With r2SCAN0, we obtain for Sr23Hf4TiO32 (space group Cmmm) an enthalpy of formation of -3.15 eV/atom. With r2SCAN+rVV10, we obtain for YPdSn (space group Pnma) an enthalpy of formation of -1.01 eV/atom. With r2SCAN+rVV10, we obtain for CdIn₄Sb₄Te (space group P1) an enthalpy of formation of -0.24 eV/atom. With r²SCAN, we obtain for MgIn₂SnN₄ (space group I-4) an enthalpy of formation of -0.28 eV/atom. Calculations on Ca₂PO₃N (space group Pnma) with r²SCAN yield an enthalpy of formation of -2.65 eV/atom. Calculations on BaTb₂MgO₅ (space group Immm) with r²SCAN yield an enthalpy of formation of -3.45 eV/atom. With r2SCAN+rVV10, we obtain for quartz-type BPO4 (space group P3121) an enthalpy of formation of -2.49 eV/atom. With r2SCAN+rVV10, we obtain for Ba₃In₂O₅Cl₂ (space group I4/mmm) an enthalpy of formation of -2.60 eV/atom. With r²SCAN, we obtain for Ca₄NiO₆ (space group R-3c) an enthalpy of formation of -2.64 eV/atom. With r2SCAN+rVV10, we obtain for Zn₂SnSiP₄ (space group I-4) an enthalpy of formation of -0.32 eV/atom. With r2SCAN+rVV10, we obtain for Er4GeSe3 (space group I4/mmm) an enthalpy of formation of -1.87 eV/atom. With r2SCAN+rVV10, we obtain for AgV₃O₈ (space group C2/m) an enthalpy of formation of -2.19 eV/atom. With HSE06, we obtain for Bi₆O₈Te (space group R-3) an enthalpy of formation of -0.99 eV/atom. Calculations on Sc₂Co₅B₄ (space group Fmmm) with r²SCAN yield an enthalpy of formation of -0.48 eV/atom. With r²SCAN, we obtain for LiV₂N₃ (space group Cmcm) an enthalpy of formation of -1.13 eV/atom. With r2SCAN+rVV10, we obtain for PbTb₂Te₄ (space group Pnma) an enthalpy of formation of -1.30 eV/atom.